First-principles data

Compound & Symmetry & Functional & V/N [Å³/atom] \\
\hline
ThNiRhAl2 & P4/nmm, No. 129 & LDA & 16.8 \\
CaEu2Ag2 & R-3, No. 148 & r²SCAN & 30.7 \\
NiIrP & F-43m, No. 216 & r²SCAN & 13.0 \\
BaHf2N3 & P-3m1, No. 164 & PBEsol & 13.8 \\
Sc3Hg2N2 & R-3m & r2SCAN+rVV10 & 15.7 \\
CoIr3 & I4/mmm, No. 139 & r²SCAN & 13.6 \\
LaAc2GaN3 & P21 & r²SCAN & 20.0 \\
Mo4SiB2 & Cmmm, No. 65 & r²SCAN & 12.1 \\